[PBEsol] otherwise H-passivated (110) surface of Si, band of the rock of CH3 bonded to Si (mixed with the wag of SiH2 bonded to C and Si; the higher in wavenumber of 2 such; 2 modes per cell) at the reacting site after the step SiH3CH3(g) → SiH2CH3* + H* (at two bonded surface atoms (bare Si and bare Si)), 1.3 nm² cell (remark: the product may have lower forms): harmonic wavenumber (intensity-weighted mean) = 827 cm-1
[DD-r2SCAN] monoclinic hafnia (P21/c), As atom occupying a Hf lattice site (AsHf), net spin 1 μB at charge 0 and 0 μB at charge -1 (remark: one charge is never the lowest (negative U); such values missed their lab check): relaxation energy (charge 0, from the geometry of charge -1) = 1.04 eV, Huang Rhys factor (charge 0, from the geometry of charge -1) = 24, effective phonon energy (charge 0, along the 0/-1 configuration coordinate) = 36 meV, relaxation energy (charge -1, from the geometry of charge 0) = 1.31 eV, Huang Rhys factor (charge -1, from the geometry of charge 0) = 31, effective phonon energy (charge -1, along the 0/-1 configuration coordinate) = 38 meV
[transition-state theory on ωB97M-V//r2SCAN+rVV10] amorphous Si3N4 with 4.3 NH2 and 4.3 NH per nm², reaction N-H* + Hf(NO3)4 → N-Hf(NO3)3* + HNO3 at a full inhibitor layer of acetic acid (bound by AcOH + NH2* → C2H3O2* + NH3; 4.3 per nm²), 1.16 nm² cell, gas at 10 Pa (remark: not checked against measurements; from a constrained structure, not a true saddle; its edge-sharing tetrahedra may be unusually reactive; one patch of a glass that a learned potential made; the slab has a lower form; with estimated vibrations): Arrhenius activation energy of the reaction from the adsorbed state (250 °C) = 1.61 eV, log10 of the rate constant of the reaction from the adsorbed state in s⁻¹ (250 °C) = -2.4, log10 of the reverse rate constant in s⁻¹ (250 °C) = 12.1, log10 of the reaction probability per collision (250 °C) = -10.4
[r2SCAN+rVV10] ruthenium cluster (n = 3) on a graphene support, unreacted with the surface (remark: this method missed its lab check; the flat form isn't level): energy of the heaped or upright form less the flat-lying form = -0.27 eV
[RPBE] Cl substituting for Mo at the coincidence interface of tetragonal MoSi2(110) with N-terminated wurtzite AlN(000-1), one solute atom per 0.71 nm², matched at 4:9 surface cells, rotated by 0.1°, AlN strained by -2.8% and -3.1% (remark: not checked against measurements; an idealized interface, with no sites tried inside the AlN): segregation energy from a substitutional site in bulk MoSi2 (negative if bound) (most stable site) = -4.03 eV
[r2SCAN] a-Ga2O3, Ga atom (bonded to 5 O; to 4 O without the defect; 3.34 Å from the defect) at an O vacancy holding one H (charge -1; as H on metal; the missing O was bonded to 3 Ga; nearest metals Ga at 1.6 Å, Ga at 1.6 Å, Ga at 2.1 Å, Ga at 3.3 Å and Ga at 3.4 Å) (remark: not checked against measurements; a learned potential made the glass; metals trap two of the electrons, and in HSE06 such forms are almost never as stable as charge +1; without the cell's charged background, about 0.2 eV higher per unit of positive charge; with the core hole its sign may differ): initial-state Ga 1s binding-energy shift (relative to its element's mean in the defect-free film) = 0.15 eV, initial-state Ga 1s binding-energy shift (relative to the same atom without the defect) = -0.11 eV
[ωB97X-D3(BJ)] gaseous V(OH)⁺, quartet, cation of: hydroxovanadium: V-O distance = 1.728 Å
[RPBE//rev-vdW-DF2] CH3CH2CH2C adsorbed on W(110) (remark: the same calculation in rev-vdW-DF2 missed its lab check): formation energy (against CH4(g) and H2(g)) = 2.76 eV
[r2SCAN ΔSCF on HSE06 geometries] SiO2 on 4H-SiC(0001) and (000-1), Si atom (bonded to 4 C at 1.84 to 1.92 Å; bonded to the added C; 3.2 Å into the 4H-SiC from the interface at the Si face (0001) of 4H-SiC) at interstitial C (charge +1; spin moment 1 μB; 4.3 Å into the 4H-SiC from the interface at the Si face (0001) of 4H-SiC) in a stack (remark: atoms' shifts narrowly missed their lab check; one small model of the interface; the mean of any spin-split line; the frozen core made Si's shifts 12% too large in test molecules): core-level Si 2p binding-energy shift (relative to the mean line inside the 4H-SiC without the defect) = 0.92 eV
[HSE06] hexagonal cadmium sulphide, Cr atom occupying a Cd lattice site (CrCd) (remark: less sure for a partly filled d or f shell; a charge may not be stable; this method missed its lab check): transition level above valence band (+2/+1) = 0.03 eV, transition level below conduction band (+2/+1) = 2.20 eV; vs measured: CdS (P63mc): defect level below the conduction band = 1.5 eV (for Cr, donor, ionization of Cr2+, approximate)
[dielectric-dependent range-separated hybrid r2SCAN] free-standing monolayer phosphorene with an Ni adatom (remark: the same atoms are lower as another defect; such values missed their lab check): transition level above valence band (0/-1) = 2.34 eV, transition level below conduction band (0/-1) = -0.19 eV, transition level relative to the vacuum level (0/-1) = -3.42 eV
[r2SCAN] In-Ga-O in the amorphous phase (In:Ga at. ratio 1:2), O atom (bonded to 2 In and 2 Ga; 3.50 Å from the defect) at interstitial H (charge -1; as H on metal; nearest metals Ga at 1.5 Å, In at 3.0 Å, In at 3.0 Å, Ga at 3.1 Å and Ga at 3.2 Å) (remark: such values missed their lab check; a learned potential made the glass; usually not the lowest form at this charge): quadrupole coupling C_Q of ¹⁷O = -2.97 MHz, field-gradient asymmetry η = 0.61